Within RPBE, a (001)-oriented surface of B1 CdO (7.1-Å-thick slab) (remark: doubtful) is found to have a work function of 4.7 eV. Within PBE, Cl substituting for Se (next to 1 Hf and 2 Ta) in a sheet of HfTaSe4 (12.5% Cl) (remark: doubtful) is found to have a work function of 5.0 eV.